Calculated properties

At the a learned potential level, ScBC2 (Amm2) shows an energy difference E_alt − E_crystal for the most stable alternative structure found by a search (both relaxed solely with a machine-learning potential) of -368 meV per atom.
At the a learned potential level, Hg2FeWO6 (P1) shows an energy difference E_alt − E_crystal for the most stable alternative structure found by a search (both relaxed solely with a machine-learning potential) of 29 meV per atom.